Calculated properties

YSeH (space group P-6m2), (11-20) surface, 7.6 Å film by LAK (remark: doubtful: it includes the strain energy of another functional's geometry) => surface energy per unit area 1.02 J/m²
Sn$_{6}$CuAu$_{5}$ (space group No. 148) by DFT-PBEsol => formation energy from the elements -0.18 eV/atom